DFT results

Sr₂InO(OH)₃ (space group R3m); r²SCAN; net spin moment: 0.00 μB/atom